TiRuRhZn, (110) film, about 8 Å thick, with Pd for the outermost Rh / mBEEF (remark: doubtful) / D(E) averaged from about 0.2 eV below to about 0.2 eV above EF 0.536 states/eV per atom
(010)-oriented Sc4CP2 surface (space group Pbam), 10.3 Å thick film / HSE06 / D(E) averaged from about 0.2 eV below to about 0.2 eV above EF 0.630 states/eV per atom
(10-11)-oriented Cr2Rh2C surface (space group R-3m), 9.3 Å thick film / r2SCAN (remark: doubtful) / D(E) averaged from about 0.2 eV below to about 0.2 eV above EF 0.846 states/eV per atom / spin polarization around the Fermi energy 8.60 % / maximum local spin moment 2.334 μB
Sc6CN2, (100)-oriented film, ca. 14 Å thick, in the ordered crystal's own setting, outermost Sc sites occupied by Ga / LDA / D(E) averaged from about 0.2 eV below to about 0.2 eV above EF 0.444 states/eV per atom
(010)-oriented Si2C surface (space group P2/m), 7.7 Å thick film / PBEsol / D(E) averaged from about 0.2 eV below to about 0.2 eV above EF 0.262 states/eV per atom
(001)-oriented Hf2Ni3Cu4 surface (space group C2/m), 12.0 Å thick film / r2SCAN+rVV10 / D(E) averaged from about 0.2 eV below to about 0.2 eV above EF 0.491 states/eV per atom
NbRhAl2 (space group P4/mmm) / HSE06 / D(E) averaged from about 0.2 eV below to about 0.2 eV above EF 0.301 states/eV per atom / Fermi-surface average of vF 6.051 10⁵ m/s
(110)-oriented TiV2Ru surface (space group F-43m), 10.6 Å thick film / LDA / D(E) averaged from about 0.2 eV below to about 0.2 eV above EF 1.199 states/eV per atom